Simulation summary

| formula | space group | case | theory | remark | result | experimental value |
|---|---|---|---|---|---|---|
| monoclinic LaTi2SbO6 | Cm | - | AM05 | - | atomic volume 12.2 Å^3/atom | - |
| orthorhombic Dy12Mn2Co3Pb | Immm | - | PBE | - | heat of formation -0.15 eV atom⁻¹ | - |
| NbPI | P-6m2 | - | PBE+D3(BJ) | - | atomic volume 22.5 Å^3/atom | - |
| monoclinic GaAlN2 | Cm | - | HSE06@PBE | - | calculated band-gap energy 4.01 eV | - |
| monoclinic PtWTe4 | P2/m | - | PBE | - | electronic DOS in a window of about ±0.2 eV centered on the Fermi energy 0.615 states/eV per atom | - |
| hexagonal boron nitride | - | P = 0.5 GPa | GW (G0W0@PBE) | - | calculated band-gap energy 4.83 eV | BN (hexagonal, P63/mmc) at ambient pressure: band gap 6.4 eV (approximate) |
| CuZr2 | I4/mmm | - | PBEsol | - | electronic DOS in a window of about ±0.2 eV centered on the Fermi energy 0.568 states/eV per atom; mean Fermi velocity ⟨vF⟩ 4.227 10⁵ m/s | - |
| rhombohedral InAl2GaS6 | R3 | +3.6% (11-20) biaxial strain, out-of-plane dimension fixed | LDA | - | nearest-neighbor distance averaged over all atoms 2.430 Å; smallest first-neighbour distance of aluminum 2.394 Å; longest Al–X distance (X = first-shell neighbor) 2.546 Å | - |
| D023 ZrAl3 | I4/mmm | +4.5% biaxial strain in the (001) plane | PBE | - | calculated band-gap energy 0.00 eV | unstrained ZrAl3 (tetragonal, I4/mmm): band gap 0 eV (a metal, no gap) |
| orthorhombic Co2ZrWO8 | Amm2 | - | PET-OMat-S (machine-learned potential) | not the ground state | G_VRH 25.03 GPa; Hill Young's modulus EH 64.16 GPa; VRH Poisson's ratio 0.282; speed of sound (longitudinal, polycrystalline) 3.954 km s⁻¹; transverse elastic wave velocity in the polycrystal 2.180 km s⁻¹; θD from elastic constants 302.4 K | - |
| monoclinic SnSiO4 | P2_1/c | uniaxially strained by -1% along [100] | PBEsol | - | direction-averaged hole mass mh (harmonic mean) 1.419 m_e; strain-induced change in total energy 0.849 meV per atom; stress along the uniaxial loading direction (positive for tension) -2.484 GPa | - |
| monoclinic HfZrTi2O8 | Pm | - | PBEsol | - | a 6.226 Å; b-axis length 3.889 Å; cell length c 9.258 Å; ρ_calc 3.655 g/cm³; nearest-neighbor distance averaged over all atoms 1.884 Å; β (conventional cell) 90.02 ° | - |